Computed values

1. RbPb2I5 (space group I4/mcm), (001) surface, against: water: band alignment in G0W0 (on r2SCAN's bands) (remark: about 1.3 eV less on a face of like energy) G₀W₀ minimum band-edge margin for overall water splitting at neutral pH on the lowest-energy surface 1.00 eV
2. Ba2BiScO6 (space group Fm-3m), (100) surface, against: water: band alignment in G0W0 (on r2SCAN's bands) (remark: from the mean of two faces 1.6 eV apart) G₀W₀ minimum band-edge margin for overall water splitting at neutral pH on the lowest-energy surface 0.85 eV